First-principles data

compound; space group; system; method; remark; result
Ti(CH3CH(CH2)O)(CH3CH(CH3)O) adsorbed on Si/Ti-terminated Ti5Si3(0001); -; -; rev-vdW-DF2; the program warned about an electronic state; "smallest bond length between Ti of the adsorbate and Si of the surface 2.56 Å; minimum Ti(ads)-Ti(surf) bond distance 2.61 Å; smallest bond length between C of the adsorbate and Ti of the surface 2.38 Å; smallest bond length between H of the adsorbate and Ti of the surface 2.05 Å; smallest bond length between O of the adsorbate and Ti of the surface 2.04 Å; longest intra-adsorbate C-C bond length 1.57 Å"
EtCp* + O* → cyclo[C(CH₂CH₂)CHCHCHCH]* + OH* on Ir(100); -; -; rev-vdW-DF2; this method missed its lab check; ΔE‡ from the separately adsorbed reactants 0.90 eV
bare (110)-oriented molybdenum surface; -; "C atom (bonded to 3 C and Hf; one of 2 alike) of intact adsorbed Hf(MeCp)2Me(OMe), coverage 0.65 per nm²"; r²SCAN ΔSCF on r²SCAN+rVV10 geometries; "not checked against measurements; partly dissociated, with a bond stretched by over 18%; at best metastable, as a reacted form is lower"; "core-level C 1s binding-energy shift (relative to C bonded to 3 C and Hf in gaseous Hf(MeCp)2Me(OMe), after adding the adsorbate-free surface's work function) -0.30 eV; initial-state part of the C 1s shift (relative to C bonded to 3 C and Hf in gaseous Hf(MeCp)2Me(OMe), after adding the adsorbate-free surface's work function) 1.72 eV; final-state (screening) part of the C 1s shift (relative to C bonded to 3 C and Hf in gaseous Hf(MeCp)2Me(OMe), after adding the adsorbate-free surface's work function) -2.02 eV"
amorphous InGaZnO₄ with a surface OH density of 6.9 nm⁻²; -; "F atom (in a molecule with no bond to the surface; bonded to Cl; accepting an H bond from O; one of 2 alike) of intact adsorbed ClF3, coverage 0.86 per nm²"; PBEsol ΔSCF on r²SCAN+rVV10 geometries; "not checked against measurements; one small patch, and a learned potential made the glass; the surface is metastable, as it has a lower form; at best metastable, as a reacted form is lower; less sure, as electrons probably drifted into a level that the hole pulls down; a charge-transfer final state, so the main line may lie higher"; F 1s core-level shift vs. the mean of the 2 F atoms bonded to Cl in gas-phase ClF₃ -3.14 eV
GaMe3 adsorbed on GaAs(100)-(2×2), ending in As-S pairs; -; coverage 0.78 per nm², intact; RPBE-D3//r²SCAN+rVV10; "not checked against measurements; at best metastable, as a reacted form is lower in r2SCAN+rVV10"; E_slab+ads − E_slab − E_ads,free -0.73 eV
β-gallium oxide; -; Ti_Ga–V_O, on the Ga site with 6 O neighbours at a mean 2.00 Å and the O site with 3 Ga neighbours at a mean 1.87 Å, net spin 0 μB at charge +1 and 1 μB at charge 0; DFT (r2SCAN); "the pair isn't bound at some charges; this method missed its lab check"; "(+/0) level relative to the valence band maximum 2.76 eV; (+/0) level's depth below the conduction band minimum 0.26 eV"
Si(100)-(2×1), with one H on each dimer atom; -; band of the scissor of CH2 bonded to two C (one mode per cell) at the reacting site after the step Si-H* + Ru(EtCp)(dmpd) → Si-Ru(EtCp)* + Hdmpd (dmpd = 2,4-dimethylpentadienyl), 1.2 nm² cell; DFT (PBEsol); the product may have lower forms; harmonic frequency ω 1390 cm-1
zinc-blende ZnSe; F-43m; interstitial H, charge +1; r²SCAN + T-matrix; "not checked against measurements; the defect's scattering is probably a little low; a charged defect's resonance can depend on the cell's size; rough, as an atom is too loosely held to be harmonic"; minimum resonant phonon-scattering frequency, sharp or broad, from the phase shifts δ(ω) 2.9 THz
wurtzite aluminum nitride; P6₃mc; Al_N center, net spin 2 μB at charge +2 and 3 μB at charge +1; HISS + one-dimensional multiphonon theory with HSE06 coupling; "other routes probably dominate; such values missed their lab check badly, and real capture can be far faster"; σn(T = 300 K) for direct multiphonon capture of an electron at a defect of charge +2 9.6e-23 cm²
MgF₂(110) surface; -; reaction Mg* + 2 F* + 2 CH3COOH(g) → Mg vacancy + Mg(CH3COO)2(g) + 2 HF(g) at a top Mg atom (originally bonded to 5 F), 1.58 nm² cell; HSE06-D3(BJ)//r²SCAN+rVV10; r2SCAN+rVV10 missed its lab check on which materials etch; overall reaction energy per atom removed 5.00 eV
amorphous Ga-Zn mixed oxide with a molar Ga-to-Zn ratio of 1:5; -; "Zn atom (bonded to 4 O; 3.04 Å from the defect) at interstitial H (charge -1; as H on metal; nearest metals Zn at 1.6 Å, Zn at 1.8 Å, Zn at 3.0 Å, Zn at 3.0 Å and Zn at 3.2 Å)"; DFT (r2SCAN); "not checked against measurements; a learned potential made the glass; usually not the lowest form at this charge; without the cell's charged background, about 0.2 eV higher per unit of positive charge; with the core hole its sign may differ"; "initial-state ΔBE(Zn 1s) vs. the Zn mean in the defect-free film -0.35 eV; Zn 1s binding energy shift in the initial-state approximation, relative to the same atom without the defect -0.15 eV"
the reactant complex of the gas-phase protolysis MoF5 + CH3OH → Mo(CH3O)F4 + HF; -; doublet; PW6B95-D3(BJ)//ωB97X-D3(BJ); not checked against measurements; relative enthalpy ΔH at 298 K (isolated reactants taken as zero) -96.2 kJ/mol
non-crystalline In–Ga–Zn oxide with [In]:[Ga]:[Zn] = 1:3:2; -; O atom (neighbours Ga at 1.88 Å (which has 4 O), Ga at 1.96 Å (5 O), In at 2.20 Å (5 O), Zn at 2.37 Å (5 O)), defect-free, quenched sample 5, 1 eV broadening, energy scale calibrated to ZnO's measured peak; LAK with a full core hole on r²SCAN geometries; "not checked against measurements; a learned potential made the glass"; "O K-edge absorption cross section at the 1st of 3 peaks 1.09 Mb; O K-edge absorption cross section at the 2nd of 3 peaks 0.81 Mb; O K-edge NEXAFS cross section at the 3rd of 3 maxima 0.73 Mb"
bare (111)-oriented gold surface; -; ordered monolayer of the amine C6H7N (R-NH2 → RNH2*, R = phenyl); optB88-vdW on rev-vdW-DF2 geometries; "not checked against measurements; without the herringbone reconstruction; a small difference, which magnifies errors; at one density or more, no molecule is bonded to the surface; at one density or more, not every molecule is bonded to the surface"; differential reaction energy per molecule from 3.92 to 4.58 molecules/nm² (negative = favorable) -0.4 eV
non-crystalline In–Ga–Zn oxide with [In]:[Ga]:[Zn] = 1:3:6; -; Zn atom (bonded to 4 O at 1.90 to 2.12 Å), defect-free, quenched sample 7; DFT (r2SCAN); "such values missed their lab check; a learned potential made the glass; the sign means little, as η is near 1"; "⁶⁷Zn quadrupolar coupling constant C_Q -23.5 MHz; electric field gradient asymmetry parameter 0.93"
O3 adsorbed on bare InAs(110); -; coverage 0.64 per nm², reacted: split into O2 (on As and In) and O (on As and In), 1 O-O bond opened; rev-vdW-DF2//r²SCAN+rVV10; "the same calculation in r2SCAN+rVV10 missed its lab check; other products may be lower"; adsorption energy with surface reaction, referenced to the gas-phase molecule (exothermic negative) -4.15 eV
zinc blende Si₀.₅Ge₀.₅; F-43m; Ir_Si center, an ordered alloy, charge 0, spin 1/2, about C3v symmetry, nucleus: Si with 4 Ge at 2.40 Å, 6.9 Å from the atom with the most spin, mean of 3 alike; hybrid DFT (HSE06); the isotropic part lacks core polarization; "isotropic part of the ²⁹Si hyperfine tensor -2.70 MHz; anisotropic HF interaction constant b for ²⁹Si (defined by A∥ = a + 2b) -0.45 MHz"
Y-doped tetragonal (P42/nmc) HfO₂ with Y on 12.5% of cation sites and compensating vacancies on 3.12% of O sites; -; clamped to the polar phase's (111) plane at -2% biaxial strain, in its own lowest orientation, one quasi-random Hf28Y4O62 cell; r²SCAN+rVV10; "not checked against measurements; the tetragonal cell is distorted, and is tetragonal only on average"; calculated energy gap (counting any defect levels) 4.8 eV
Si dangling bond back-bonded to three O atoms near the interface of SiO₂ on the polar (0001) and (000-1) faces of 4H-SiC; -; 4.6 Å into the amorphous SiO2 from interface 1, the Si face, (0001), of 4H-SiC against SiO2, total charge 0, reaction: Si-H + H2S → Si-SH + H2; RPBE + transition-state theory with a kT/h prefactor; "one path at one site in one model; an end point may not be fully relaxed; not checked against measurements"; "log10 of the ZPE-corrected forward rate constant in s⁻¹ at 125 °C -7.2; log10 of the ZPE-corrected forward rate constant in s⁻¹ at 400 °C 1.3"
gas-phase reaction TiF₄ + CH₃SH → Ti(CH₃S)F₃ + HF; -; -; PBE0-D3(BJ)//ωB97X-D3(BJ); "the same calculation in ωB97M-V missed its lab check on activation energies; the saddle lies below the separated products"; enthalpy barrier at 298 K with respect to the free reactants on the singlet potential energy surface 62.3 kJ/mol
interstitial hydrogen near the interface between amorphous La₂O₃ and the underlying amorphous HfO₂; -; 0.7 Å into the amorphous La2O3 from interface 1, bonded to 1 O at charge +1, bonded to 1 Hf + 2 La at charge -1; hybrid DFT (HSE06); "one site in one model; not converged with the cell's size; its depth differs with its charge; this method missed its lab check"; defect effective U parameter centered on charge state 0 -3.57 eV
Sr,Ta-codoped polar orthorhombic HfO₂ (Pca2₁) with 3.12% Sr and 6.25% Ta on the cation sites; -; stress-free, one quasi-random Hf29Ta2SrO64 cell; DFT (r2SCAN); not checked against measurements; mean optical dielectric constant 4.74
β-Si₃N₄(0001) functionalized with NH₂ at 6.0/nm² and NH at 6.0/nm²; -; "band of the twist of SiH2 bonded to I and N (mixed with the bend of NH bonded to two Si; one mode per cell) at the reacting site after the step N-H* + SiH2I2 → N-SiH2I* + HI, 1.5 nm² cell"; rev-vdW-DF2; "not checked against measurements; the product may have lower forms"; IIR per cell (E ⊥ surface) 37 km/mol
a shorted capacitor of tetragonal (P4mm) PbTiO3 (001) on SrO-ended SrRuO3(001) and under Al(001); -; 17 cation planes thick, ending in TiO2, cubic perovskite SrRuO3 and fcc Al strained to fit the film, abrupt single-domain model, polarized away from the top interface, reached by spontaneous reversal from the opposite polarity; r²SCAN+rVV10; "not checked against measurements; an electrode reconstructed"; out-of-plane strain at the film centre with respect to bulk constrained to the same in-plane lattice -0.8 %
baddeleyite-type hafnium oxide; -; Nb_Hf–Si_Hf, charge -1, spin 1, about C1 symmetry, nucleus: Nb with 7 O at 2.10 to 2.31 Å, part of the defect and with the most spin; PBEsol on HSE06 geometries; -; atomic spin population (Voronoi partitioning) 1.296 electrons
amorphous Ga-Zn mixed oxide with a molar Ga-to-Zn ratio of 2:1; -; "O atom (bonded to 2 Ga and 1 Zn; 3.06 Å from the defect) at an O vacancy (charge 0; the missing O was bonded to 2 Ga and 1 Zn; nearest metals Ga at 1.5 Å, Ga at 1.6 Å, Zn at 3.3 Å, Ga at 3.3 Å and Ga at 3.5 Å)"; DFT (r2SCAN); "not checked against measurements; a learned potential made the glass; with the core hole its sign may differ"; "initial-state ΔBE(O 1s) vs. the O mean in the defect-free film -0.70 eV; O 1s binding energy shift in the initial-state approximation, relative to the same atom without the defect -0.38 eV"
P on Si's site with added H near the interface of HfO2/SiO2 on Si(001); -; 2.1 Å into the Si from interface 1, the upper (001) face of Si against SiO2; hybrid DFT (HSE06); "one site in one model; shallow levels aren't counted; includes a wider rearrangement of the stack"; single stable charge state over the full range of EF in the Si gap 0.00 e
Zn₂SnO₄ (P₄₁₂₂) with 12.5% of the Sn sites occupied by Zr (1.5×10²¹ cm⁻³); -; periodic array of neutral dopants, at the undoped r2SCAN lattice, no spin-orbit coupling; LAK on r²SCAN geometries; not checked against measurements; scattering potential of the dopant for conduction electrons (product of cell volume and r.m.s. matrix element, wave vector change 0.81 Å⁻¹, 1.69 eV from the band edge) 45 eV Å³
cubic Mo₃Si (trimolybdenum silicide); Pm-3n; Y diffusion via vacancies, on Mo's site, paired with a vacancy of Mo; PBEsol on r²SCAN geometries; the same calculation in r2SCAN missed its lab check; activation energy of diffusion at a fixed vacancy concentration 2.73 eV
baddeleyite (zirconia); -; Mg_Zr–Hᵢ, charge 0, spin 1/2, about C1 symmetry, nucleus: Mg with 6 O at 2.05 to 2.35 Å and 1 H at 2.12 Å, part of the defect, 2.56 Å from the atom with the most spin; PBEsol on HSE06 geometries; this charge is never the stable one; "²⁵Mg nuclear quadrupole coupling constant -4.45 MHz; atomic spin population (Voronoi partitioning) 0.002 electrons"
polar Pca2_1 HfO₂(001) slab between the (110) faces of two molybdenum electrodes shorted together; -; 8 cation planes thick, bcc Mo strained to fit the film, abrupt single-domain model, polarization counted from cubic fluorite, with 1 O removed for each outermost cation at its top interface, polarized away from the top interface, planes counted from the interface that the polarization points away from; r²SCAN+rVV10; not checked against measurements; "out-of-plane polar offset Δz(cation–anion) at cation plane 2 0.30 Å; out-of-plane polar offset Δz(cation–anion) at cation plane 3 0.31 Å; out-of-plane polar offset Δz(cation–anion) at cation plane 4 0.31 Å; out-of-plane polar offset Δz(cation–anion) at cation plane 5 0.32 Å; out-of-plane polar offset Δz(cation–anion) at cation plane 6 0.32 Å; out-of-plane polar offset Δz(cation–anion) at cation plane 7 0.32 Å"
non-crystalline In–Ga–Zn oxide with [In]:[Ga]:[Zn] = 5:1:6; -; "metal with a share of the trapped electrons at an O vacancy holding one H (charge -1; with two electrons trapped on metals)"; HSE06 ΔSCF on r²SCAN geometries; "not checked against measurements; a learned potential made the glass; without the cell's charged background, about 0.2 eV higher per unit of positive charge; most sites may ionize in a larger cell; some sites aren't minima in HSE06; some sites include a lasting rearrangement of the glass; most sites are probably less stable than at charge +1"; "avg. ΔBE(In 3d) (29 In sites, vs. mean In BE of the defect-free film) -0.40 eV; minimum In 3d core-level binding-energy shift over 29 In sites (relative to the In mean in the defect-free film) -1.07 eV; In 3d BE shift vs. the defect-free film's In mean (highest of 29 sites occupied by In) 0.23 eV; mean In 3d binding energy of the 10 sites bound to 3 O minus that of all In atoms in the defect-free film -0.34 eV; average In 3d binding energy of the 5 sites bonded to 3 O and 1 H minus the average for In in the defect-free film -0.45 eV; mean In 3d binding energy of the 11 sites bound to 4 O minus that of all In atoms in the defect-free film -0.45 eV"